{"formula": "In4PbGe3Te4", "sg": "Pm", "case": "+0.75% biaxial strain in the (001) plane", "xc": "PET-OMat-S+D3(BJ) (machine-learned potential)", "energy difference ΔE with respect to the unstrained lattice [meV/atom]": 0.833, "mean biaxial stress (tension positive) [GPa]": 0.531}
{"formula": "orthorhombic BaAg2SiSe2Te2", "sg": "Fmm2", "case": "+3% uniaxial strain along [001], other dimensions held", "xc": "PBEsol", "energy difference ΔE with respect to the unstrained lattice [meV/atom]": 2.644, "stress along the uniaxial loading direction (positive for tension) [GPa]": 1.031}
{"formula": "trigonal Mg2LaAs2", "sg": "P-3m1", "case": "+3% biaxial strain in the (0001) plane", "xc": "r2SCAN", "remark": "doubtful", "energy difference ΔE with respect to the unstrained lattice [meV/atom]": 14.62}
{"formula": "orthorhombic CrSi2", "sg": "Fddd", "case": "+3.38% shear strain between [010] and [100]", "xc": "WC", "energy difference ΔE with respect to the unstrained lattice [meV/atom]": 7.269, "shear stress σs [GPa]": 5.910}